Computed values

| Compound | Space group | Case | Method | Phonon thermal conductivity [W/(m·K)] | Lattice thermal conductivity without isotope scattering [W/(m·K)] | Lattice contribution to the thermal diffusivity [mm²/s] | Heat-capacity-weighted mean anharmonic linewidth relative to frequency (%) |
|---|---|---|---|---|---|---|---|
| BaSiO<sub>3</sub> | P2<sub>1</sub>2<sub>1</sub>2<sub>1</sub>, #19 | calculated at 300 K | r²SCAN | 1.5 | 1.6 | 0.84 | 5.6 |